With rev-vdW-DF2, we obtain for atomic Cl adsorbed on Rh(111) precovered with 9.9 AlCl per nm² (1.01 nm² cell) (remark: the layer rearranges into a higher form than its reference, and a lower one may exist) a nearest-neighbour Cl_ads–Rh_surf distance of 2.41 Å.